compound; symmetry; case; functional; slip vector magnitude [Å]
cubic lead monoselenide (PbSe); Fm3̄m, no. 225; 1/2[11̄0](111) slip; DFT (r2SCAN); 4.369
Pd; Fm-3m; slip by 1/6[11-2] on (111), under 3% tensile strain along the plane's normal, counting the work against that constant stress; DFT (r2SCAN); 1.596
orthorhombic titanium disilicide (TiSi₂); Cmcm, no. 63; slip along [001] on the (010) plane, between atomic planes 1.58 Å apart, axes a < c < b; DFT (r2SCAN); 3.566
cubic titanium(III) nitride (TiN); Fm3̄m, no. 225; 1/2[11̄0](110) slip, under 3% compressive strain along the plane's normal, counting the work against that constant stress; DFT (r2SCAN); 2.993
hexagonal zirconium (Zr); P6₃/mmc, no. 194; 1/3[11̄00](0001) slip; DFT (r2SCAN); 1.873
cubic boron nitride (BN); F4̄3m, no. 216; 1/6[112̄](111) slip, in the glide set, beside an intrinsic fault, as in twinning; DFT (r2SCAN); 1.474
cubic indium monoarsenide (InAs); F4̄3m, no. 216; 1/6[112̄](111) slip, in the glide set, under 2% compressive biaxial strain in the plane; DFT (r2SCAN); 2.444
cubic elemental silicon (Si); Fd3̄m, no. 227; 1/6[112̄](111) slip, in the glide set, under 3% tensile strain along the plane's normal, counting the work against that constant stress; DFT (r2SCAN); 2.223
hexagonal rhenium (Re); P6₃/mmc, no. 194; 1/3[21̄1̄0](0001) slip; DFT (r2SCAN); 2.759
cubic nickel monoaluminide (NiAl); Pm3̄m, no. 221; 1/2[11̄1](110) slip, under 3% compressive strain along the plane's normal, counting the work against that constant stress; DFT (r2SCAN); 2.480
SiC; P63mc; slip by 1/3[2-1-10] on (0001), 4H polytype, in the shuffle set, with 10×10²⁰ free holes per cm³; DFT (r2SCAN); 3.078
hexagonal hafnium diboride (HfB₂); P6/mmm, no. 191; 1/3[112̄0](0001) slip, between atomic planes 1.74 Å apart; DFT (r2SCAN); 3.136